First-principles data

Formula; System; Theory; Remark; ΔE_sub of Ta relative to the most stable Ta state there [eV]
Ta hopping along the Rh/TiN coincidence interface (Rh(111) ∥ TiN(111), Ti-terminated); 16:13 coincidence cell, rotation angle 13.9°, TiN strained by -0.4% and -0.4%; GGA-PBEsol; "the same calculation in r2SCAN missed its lab check; an idealized interface"; 0.00